Calculated properties

Compound	Method	Interfacial energy of the grain boundary [J/m2]	Excess volume per unit grain boundary area [Å]	Grain boundary specific resistivity [fΩ m²]
clean Σ9(114) boundary in molybdenum	DFT-r2SCAN	2.11	0.292	0.8664